Simulation summary

When the V_Ru–S complex in RuAl (space group Pm-3m) (S with 7 Ru and 4 Al neighbors, one Al leaving its site to form the antisite Al_Ru, incl. vacancy formation, μ_S from H₂S consumed and H₂ released, μ_Ru from pure Ru) is calculated with PBEsol on rescaled r²SCAN geometries (remark: not checked against measurements), the energy of solution ΔE_sol (ZPE not included) is 1.20 eV and the solution energy including r2SCAN zero-point energy is 1.11 eV.
When a substitutional chromium impurity at the aluminum site in Al₃Sc (space group Pm-3m) (rich limits from the elemental reference phases or the onset of spontaneous vacancy formation, neglecting secondary compound phases) is calculated with PBEsol on r²SCAN geometries (remark: not checked against measurements), the solution energy of Cr under Al-rich conditions, relative to bulk Cr is 1.25 eV and the solution energy of Cr under Sc-rich conditions, relative to bulk Cr is 0.62 eV.
We ran PBEsol on r²SCAN geometries on a substitutional cobalt impurity at the carbon site in Ta₂AlC (space group P6₃/mmc) (remark: not checked against measurements) and found that its Co impurity formation energy, referenced to bulk Co and diamond is 4.75 eV.
When one Cl2 molecule in methyl-terminated OSG (SiCOH) with Me/Si ≈ 0.67 (Si₂₇C₁₈O₄₅H₅₄ cell) (most favorable site in one cell, center to nearest glass atom 2.29 Å before insertion, shortest contact after insertion 2.71 Å for Cl–O) is calculated with PBE0-D3(BJ) on r²SCAN+rVV10 geometries (remark: not checked against measurements; the glass is a bond-switching model; for the intact gas, which may also react with the glass), the ΔE_sol (free gas → dissolved state, negative if exothermic) is -0.41 eV.
When a boron interstitial defect in TiAl (space group P4/mmm) (ground-state configuration, B adjacent to 2 Al and 4 Ti, for B₂H₆ reacting to give dissolved B and free H₂) is calculated with RPBE on rescaled r²SCAN geometries (remark: not checked against measurements; run without spin, though r2SCAN would give the crystal moments), the energy of solution ΔE_sol (ZPE not included) is 0.20 eV and the solution energy including r2SCAN zero-point energy is -0.10 eV.
We ran r2SCAN meta-GGA on a substitutional platinum impurity at the tantalum site in TaC (space group Fm-3m) (rich limits from the elemental reference phases or the onset of spontaneous vacancy formation, neglecting secondary compound phases) (remark: not checked against measurements) and found that its solution energy of Pt under Ta-rich conditions, relative to bulk Pt is 4.53 eV and its solution energy of Pt under C-rich conditions, relative to bulk Pt is 3.90 eV.
We ran PBE0-D3(BJ) on r²SCAN+rVV10 geometries on one triplet O2 molecule in glassy SiO₂ of low density (guest in the most stable position of one cell, its centre 3.13 Å from the nearest atom of the empty glass, nearest guest–host pair O–O at 3.13 Å) (remark: not checked against measurements; the glass is a bond-switching model; the search can miss sites where the gas takes an electron or reacts) and found that its ΔE_sol (free gas → dissolved state, negative if exothermic) is -0.21 eV.
When an extra Cu atom in amorphous Y2Si2O7 (charge -1, Fermi level at mid-gap, mean over cells' lowest sites) is calculated with HSE06 on r²SCAN geometries (remark: not checked against measurements; a learned potential made the glass; the glass settled further in some cells), the solution energy relative to a free copper atom is 0.60 eV.
We ran HSE06 on r²SCAN geometries on an extra Sn atom in organosilicate glass (SiCOH) with two methyl groups to three Si (charge +2, Fermi level at mid-gap, mean over cells' lowest sites) (remark: not checked against measurements; the glass is a bond-switching model) and found that its solution energy relative to a free tin atom is 0.38 eV.
When a substitutional magnesium impurity at the titanium site in TiAl₃ (space group I4/mmm) (rich limits from the elemental reference phases or the onset of spontaneous vacancy formation, neglecting secondary compound phases) is calculated with RPBE on r²SCAN geometries (remark: not checked against measurements), the solution energy of Mg under Ti-rich conditions, relative to bulk Mg is 1.98 eV and the solution energy of Mg under Al-rich conditions, relative to bulk Mg is 0.43 eV.
We ran r²SCAN on r²SCAN+rVV10 geometries on one CO molecule in a-SiBCN containing 8 at.% H (Si₂₈B₂₄N₅₄C₈H₁₀ cell) (most favorable site in one cell, center to nearest glass atom 3.24 Å before insertion, shortest contact after insertion 2.68 Å for C–H) (remark: not checked against measurements; the glass is a bond-switching model; for the intact gas, which may also react with the glass) and found that its ΔE_sol (free gas → dissolved state, negative if exothermic) is -0.15 eV.
When one NH3 molecule in P2O5-SiO2 glass with an atomic ratio Si:P of 8:1 (model composition Si₃₂P₄O₇₄) (most favorable site in one cell, center to nearest glass atom 2.26 Å before insertion, shortest contact after insertion 2.00 Å for N–Si) is calculated with rev-vdW-DF2 on r²SCAN+rVV10 geometries (remark: not checked against measurements; the glass is a bond-switching model), the ΔE_sol (free gas → dissolved state, negative if exothermic) is -0.76 eV.